Calculated properties

wurtzite gallium nitride, point defect N$_{\mathrm{Ga}}$, M$_{tot}$ = 0 μ_B at q = +2, M$_{tot}$ = 1 μ_B at q = +1, metastable state at q = +1; HSE (remark: such energies were too low in their lab check); vertical emission energy for radiative capture of an electron by the defect in charge state +2 1.28 eV; vertical optical transition energy for electron ionization at q = +1 2.99 eV; vertical emission energy for radiative capture of a hole by the defect in charge state +1 0.22 eV; vertical photoionization energy for hole emission from charge state +2 1.94 eV
monoclinic HfO2 in P21/c, Hg on Hf's site, net spin 1 μB at charge -3 and 0 μB at charge -4, in a metastable form at charge -3; HISS (remark: one charge is never the lowest (negative U); it has rearranged away from the named sites; such values missed their lab check); vertical emission energy for radiative capture of an electron by the defect in charge state -3 0.29 eV; vertical optical transition energy for electron ionization at q = -4 3.44 eV
β-silicon nitride, point defect N$_{\mathrm{Si}}$, total magnetic moment 1 μB for q = -2 and 0 μB for q = -3; DD-r2SCAN (remark: such values missed their lab check); vertical emission energy for radiative capture of an electron by the defect in charge state -2 0.65 eV; vertical optical transition energy for electron ionization at q = -3 4.60 eV; vertical emission energy for radiative capture of a hole by the defect in charge state -3 2.35 eV; vertical photoionization energy for hole emission from charge state -2 6.30 eV
alpha-quartz silica, point defect As$_{\mathrm{O}}$, total magnetic moment 0 μB for q = +1 and 1 μB for q = 0; HISS (remark: the spin is unsure; a lower state was found; such values missed their lab check); vertical emission energy for radiative capture of an electron by the defect in charge state +1 4.67 eV; vertical optical transition energy for electron ionization at q = 0 6.83 eV; vertical emission energy for radiative capture of a hole by the defect in charge state 0 2.15 eV; vertical photoionization energy for hole emission from charge state +1 4.30 eV
beta-gallium oxide, point defect C$_{\mathrm{O}}$, 3-fold Ga-coordinated O site, mean distance 1.91 Å, total magnetic moment 1 μB for q = +3 and 0 μB for q = +2, metastable configuration for q = +3; DD-r2SCAN (remark: it has rearranged away from the named sites; one charge is never the lowest (negative U); such values missed their lab check); vertical emission energy for radiative capture of an electron by the defect in charge state +3 1.55 eV; vertical optical transition energy for electron ionization at q = +2 4.55 eV
4H-SiC in P63mc, Rh on Si's site, on the hexagonal site of Si, net spin 0 μB at charge +1 and 1 μB at charge 0; r²SCAN (remark: such energies were too low in their lab check); vertical emission energy for radiative capture of an electron by the defect in charge state +1 1.04 eV; vertical optical transition energy for electron ionization at q = 0 1.62 eV; vertical emission energy for radiative capture of a hole by the defect in charge state 0 0.99 eV; vertical photoionization energy for hole emission from charge state +1 1.57 eV
InGaZnO4 in P2/m, vacancy of Ga next to a vacancy of O, with its cations ordered, on the O site with 2 Ga + 2 Zn neighbours at a mean 1.99 Å, net spin 2 μB at charge +1 and 1 μB at charge 0; HISS (remark: one charge is never the lowest (negative U); such values missed their lab check); vertical emission energy for radiative capture of an electron by the defect in charge state +1 1.19 eV; vertical optical transition energy for electron ionization at q = 0 3.83 eV; vertical emission energy for radiative capture of a hole by the defect in charge state 0 0.21 eV; vertical photoionization energy for hole emission from charge state +1 2.85 eV
α-alumina in R-3c, No. 167, point defect Fe$_{\mathrm{Al}}$, M$_{tot}$ = 4 μ_B at q = +1, M$_{tot}$ = 5 μ_B at q = 0, metastable state at q = +1; DD-r2SCAN (remark: such values missed their lab check); vertical emission energy for radiative capture of an electron by the defect in charge state +1 7.43 eV; vertical optical transition energy for electron ionization at q = 0 9.84 eV; vertical emission energy for radiative capture of a hole by the defect in charge state 0 0.31 eV; vertical photoionization energy for hole emission from charge state +1 2.72 eV
c-silicon, Sb$_{\mathrm{Si}}$–Au$_{\mathrm{Si}}$ center, total magnetic moment 1 μB for q = +1 and 2 μB for q = 0; HISS (remark: the spin is unsure; such values missed their lab check); vertical emission energy for radiative capture of an electron by the defect in charge state +1 0.91 eV; vertical optical transition energy for electron ionization at q = 0 1.18 eV; vertical emission energy for radiative capture of a hole by the defect in charge state 0 0.24 eV; vertical photoionization energy for hole emission from charge state +1 0.51 eV